Computed values

Compound & Space group & Theory & Result \\
\hline
ZnNa₂GeTe₄ & I-4, no. 82 & r²SCAN & density 4.285 g/cm³; mean distance to the nearest neighbour 2.738 Å; lattice constant a 7.206 Å; lattice constant c 10.36 Å; mean distance from the Na site to its 4 nearest neighbours 3.142 Å \\
NiPd₅ & P4/mmm, no. 123 & PET-OMat-S (machine-learned potential) & shear modulus (Hill average) 49.52 GPa; Young's modulus (Hill average) 134.9 GPa; elastic constant C11 241.6 GPa; elastic constant C12 103.4 GPa; elastic constant C13 148.3 GPa; elastic constant C33 189.2 GPa \\
Ga₂ZnZr & P4/mmm, no. 123 & SevenNet-l3i5 (machine-learned potential) & volume 17 Å³ per atom \\
AgMoTiHf & P4mm, no. 99 & PET-OMat-S (machine-learned potential) & shear modulus (Hill average) 40.42 GPa; Young's modulus (Hill average) 109.2 GPa; elastic constant C11 199.4 GPa; elastic constant C12 100.8 GPa; elastic constant C13 94.28 GPa; elastic constant C33 140.4 GPa \\